{"formula": "Ga2CdSiN4", "sg": "#148", "case": "gap: HSE06", "xc": "the Bethe-Salpeter equation (on r2SCAN's bands, from HSE06's gap)", "photon energy of the first bright exciton (counted from HSE06's gap) [eV]": 2.90}
{"formula": "Al4Ga3TlI16", "sg": "#3", "case": "gap: HSE06", "xc": "the Bethe-Salpeter equation (on r2SCAN's bands, from HSE06's gap)", "photon energy of the first bright exciton (counted from HSE06's gap) [eV]": 3.34}